Calculated properties

potassium praseodymium thulium telluride (K3Pr2TmTe6) [C2/m] by r²SCAN+rVV10 => me* 0.50 m_e
magnesium zinc selenide (MgZnSe2) [Pmn21] by r²SCAN+rVV10 => electron density-of-states effective mass 0.18 m_e, effective DOS Nc (T = 300 K) 1.9e+18 cm⁻³, spacing of the two lowest CBs 0.63 eV, effective mass of holes 1.2 m_e, DOS effective mass m*_DOS (holes) 1.5 m_e, valence band effective density of states Nv at 300 K 4.8e+19 cm⁻³
intermetallic Mg3Rh2Zn [Cmmm] by r2SCAN => imaginary part of the interband dielectric function at 0.5 eV 74, imaginary part of the interband dielectric function at 0.75 eV 38, imaginary part of the interband dielectric function at 1 eV 31, imaginary part of the interband dielectric function at 1.25 eV 27, imaginary part of the interband dielectric function at 1.5 eV 21, imaginary part of the interband dielectric function at 2 eV 13
intermetallic Ba2In5Sn3 [Ibam] by r2SCAN => average QTAIM atomic volume of Ba 30.9 Å^3, average QTAIM atomic volume of In 29.8 Å^3, average QTAIM atomic volume of Sn 34.6 Å^3
intermetallic FeNiRhZn [F-43m] by r2SCAN => plasma frequency 5.65 eV, root mean square (RMS) electron velocity on the Fermi surface 4.32 ×10⁵ m/s, ρ0λ product 10.6 ×10⁻¹⁶ Ω m², transport spin polarization Pt 87 %
intermetallic TiCoZn [Cmcm] by r2SCAN => K0 142 GPa
C13H8Cl2N6O2 [P-1] by r²SCAN+rVV10 => calculated energy band gap 1.9 eV
lithium silver palladium fluoride (Li2AgPdF6) [P1] by r2SCAN => heat of formation -2.1 eV per atom
PbCl4 (plumbic chloride) [C2/c] by r²SCAN+rVV10 => elastic tensor component C46 -0.8 GPa
lutetium titanium oxide (Lu2TiO5) [C2/c] by r2SCAN => E(VB) − E(VB−1) 0.00 eV
SrCuF4 [I4/mcm] by r2SCAN => maximum integrated spin magnetization within an atomic sphere 0.76 μB, relative energy of the lowest-lying non-altermagnetic spin structure (lowest altermagnet taken as zero) -1.2 meV per magnetic atom
WCsH2F8 [P-1] by r²SCAN+U shifted to the HSE06 gap => refractive index for 589 nm light polarised at an angle of 46° to the b-axis 1.47, refractive index at 589 nm at 29° to the c axis 1.49, real part of the refractive index at 589 nm with the electric field 37° off the a axis 1.51
copper cobalt chromium oxide (CuCoCrO4) [P4122] by r²SCAN+U => spontaneous magnetization 0.65 T
Mn2Y2GeSiC [Cm] by r2SCAN => average volume per atom 17 Å^3/atom
barium aluminum germanide (Ba5Al2Ge7) [C2/m] by r2SCAN => elastic tensor component C11 72.2 GPa, elastic tensor component C12 22.1 GPa, elastic tensor component C13 22.9 GPa, elastic tensor component C22 77.0 GPa, elastic tensor component C23 23.8 GPa, elastic tensor component C33 81.5 GPa
NiMgGeO4 [Imma] by r²SCAN+U => E_hull 43 meV atom⁻¹, theoretical density 5.06 g/cm³